Simulation summary

r2SCAN+rVV10 predicts that tetragonal Tl₂PbMgTe₄ (I-42m) has a formation energy of -0.43 eV/atom.
DFT (r2SCAN) gives tetragonal KBaLaTiO₅ (P4/nmm) a formation energy of -3.06 eV/atom.
r2SCAN+D4 predicts that monoclinic Bi₄PtBr₄ (C2/m) has a formation energy of -0.51 eV/atom.
r2SCAN+rVV10 predicts that trigonal KAsTeO₆ (P312) has a formation energy of -1.46 eV/atom.
r2SCANh predicts that CdGeO3 ilmenite (R-3) has a formation energy of -1.64 eV/atom.
DFT (r2SCAN) predicts that monoclinic CaTi₂Se₄ (C2/m) has a formation energy of -1.59 eV/atom.
r2SCAN+rVV10 predicts that cubic Cs₂NaTcBr₆ (Fm-3m) has a formation energy of -1.41 eV/atom.
DFT (r2SCAN) gives tetragonal Li₃MnFe₄O₈ (P-42m) a formation energy of -1.82 eV/atom.
DFT (r2SCAN) predicts that tetragonal LiRuO₂F₂ (I4₁md) has a formation energy of -1.97 eV/atom.
DFT (r2SCAN) predicts that tetragonal RaBaReO₄ (I4mm) has a formation energy of -2.42 eV/atom.
DFT (r2SCAN) predicts that hexagonal ZrBeB (P-6m2) (NSP calculation) has a formation energy of -0.60 eV/atom.
hybrid DFT (HSE06) predicts that orthorhombic Rb₂AuBi (Cmcm) has a formation energy of -0.46 eV/atom.